{"formula": "Bi₄O₄TeS", "sg": "No. 65", "xc": "DFT (PBEsol)", "E_f [eV atom⁻¹]": -0.99}
{"formula": "Y3SbO6", "sg": "R-3", "xc": "r2SCAN meta-GGA", "E_f [eV atom⁻¹]": -3.19}
{"formula": "Pb3O4", "sg": "P42/mbc", "case": "Cr substituting for Pb (6-fold site), 1 in 12", "xc": "MS1", "total magnetic moment per cell [μ_B]": 2, "highest spin moment of any atom [μ_B]": 1.972}
{"formula": "In₄Ag₂Au₃", "sg": "No. 156", "case": "(112̄0) slab, 6.7 Å thick film", "xc": "DFT (PBEsol)", "computed band gap [eV]": 0.00}
{"formula": "Ga₅N₂As₃", "sg": "No. 5", "case": "neutral O at an interstitial site, 30-atom cell, chemical potentials of the pure elements", "xc": "SevenNet-l3i5 (machine-learned potential)", "E_form [eV]": -1.13}
{"formula": "Ir₃Ca₅S₉O₃", "sg": "No. 189", "xc": "r2SCAN meta-GGA", "degree of spin polarisation around E_F [%]": 14.70, "highest spin moment of any atom [μ_B]": 0.242}
{"formula": "NiHfSc", "sg": "No. 62", "case": "(001) slab, 15.3 Å thick film", "xc": "r2SCAN+rVV10", "DOS near E_F (about ±0.2 eV) [states/eV per atom]": 0.787}
{"formula": "ordered Hf₂Ge₀.₅Si₀.₅", "sg": "No. 97", "xc": "DFT (PBEsol)", "DOS near E_F (about ±0.4 eV) [states/eV per atom]": 0.461}
{"formula": "YCaS₂", "sg": "No. 123", "xc": "DFT (PBEsol)", "V/N [Å^3/atom]": 21.0}
{"formula": "ZnAuFe", "sg": "No. 129", "case": "(101) slab, 11.3 Å thick film", "xc": "HSE12s", "workfunction [eV]": 4.09}
{"formula": "VY₃O₇", "sg": "No. 20", "case": "neutral Y vacancy (6-fold site), 44-atom cell, chemical potentials of the pure elements", "xc": "WC", "remark": "doubtful: it includes the strain energy of another functional's geometry", "E_form [eV]": 13.78}
{"formula": "Y2BiO2", "sg": "I4/mmm", "case": "In substituting for Bi, 20% In", "xc": "DFT (PBEsol)", "DOS near E_F (about ±0.4 eV) [states/eV per atom]": 0.233}